{"compound": "W₂S₃", "space_group": "No. 11", "method": "GFN1-xTB (tight binding)", "volume [Å^3/atom]": 17.1}
{"compound": "Si2Te", "system": "sheet", "method": "MS2", "theoretical HOMO-LUMO gap [eV]": 0.059}